r²SCAN predicts that ordered Hf0.5Zr0.5IrCoCd (P-4m2, tetragonal) has a softest optical mode frequency at q = 0 (negative if unstable) of 67.32 cm^-1.
PET-MAD-S 1.6 (machine-learned potential) predicts that TiNbMo14 (Cmmm, orthorhombic) has a softest optical mode frequency at q = 0 (negative if unstable) of 99.69 cm^-1.
MACE-MPA-0 (machine-learned potential) predicts that VMn3 (Pm-3m, cubic) has a softest optical mode frequency at q = 0 (negative if unstable) of 47.85 cm^-1.
HSE06 predicts that Ti3Mo2Al (P4/mmm, tetragonal) has a softest optical mode frequency at q = 0 (negative if unstable) of 74.49 cm^-1.